Simulation summary

[HSE06 ΔSCF on r2SCAN+rVV10 geometries] monoclinic HfO₂(1̄11) hydroxylated to 2.3 bridged and 2.3 terminal OH groups/nm², Hf atom (bonded to 4 O, and to 2 O of the surface) of intact adsorbed Hf(OMe)4, surface coverage 0.76 nm⁻² (remark: its lab check passed, but had no case like this; a bond of the surface opens; less sure for a transition metal in a compound): Hf 4f7/2 BE shift from the substrate signal = 0.14 eV